We ran HSE06-D3//r2SCAN+rVV10 on AlMe3 adsorbed on Ge(100)-(2×1), with one SH and one H on each dimer, and every SH on the same side of the row (non-dissociative adsorption, θ = 0.78 nm⁻²) (remark: not checked against measurements; at best metastable, as a reacted form is lower in r2SCAN+rVV10) and found that its adsorption energy with respect to half a free trimethylaluminium dimer is -0.35 eV.